First-principles data

| compound | space group | case | theory | result |
|---|---|---|---|---|
| monoclinic SnInAg | #12 | uniaxial strain ∥ [001]: +2% | GGA-PBEsol | volume per atom 24.2 Å³/atom |
| TiNb3CN3 | P3m1 | +1.6% biaxial strain in the (0001) plane | r²SCAN | (0001) out-of-plane strain -1.885 % |